{"compound": "slab model of the tetragonal HfO₂ (101) surface (P42/nmc, free-standing, 5 cation layers)", "system": "6 adsorbed H₂O per face per 45 Å² surface unit cell, indices based on a 3.6 × 3.6 × 5.2 Å unit cell", "method": "r2SCAN+rVV10", "remark": "not checked against measurements", "effective CN in cation plane 1, numbered from the surface inward and averaged over both faces": 6.0, "effective CN in cation plane 2, numbered from the surface inward and averaged over both faces": 6.6, "effective CN in cation plane 3, numbered from the surface inward and averaged over both faces": 6.6}
{"compound": "Pca2_1 ZrO₂ (101) slab in vacuum (8 cation layers)", "system": "polarization along the c axis, (1×2) surface cell, 1 O²⁻ added to the positive side and 1 removed from the negative side per 74 Å²", "method": "r2SCAN+rVV10", "remark": "not checked against measurements", "effective coordination number in cation layer 1, counted from the positively polarized surface": 4.8, "effective coordination number in cation layer 2, counted from the positively polarized surface": 6.4, "effective coordination number in cation layer 3, counted from the positively polarized surface": 6.8, "effective coordination number in cation layer 4, counted from the positively polarized surface": 6.8, "effective coordination number in cation layer 5, counted from the positively polarized surface": 6.8, "effective coordination number in cation layer 6, counted from the positively polarized surface": 6.7}
{"compound": "slab model of the tetragonal Hf₀.₅Zr₀.₅O₂ (110) surface (P42/nmc, free-standing, 6 cation layers)", "system": "indexed with a = 3.6 Å, b = 3.6 Å, c = 5.2 Å, alternating Hf/Zr planes, -3% in-plane biaxial strain, unpassivated", "method": "r2SCAN+rVV10", "remark": "not checked against measurements; it may have no barrier to the lower form; only metastable", "effective CN in cation plane 1, numbered from the surface inward and averaged over both faces": 4.9, "effective CN in cation plane 2, numbered from the surface inward and averaged over both faces": 6.65, "effective CN in cation plane 3, numbered from the surface inward and averaged over both faces": 7.1}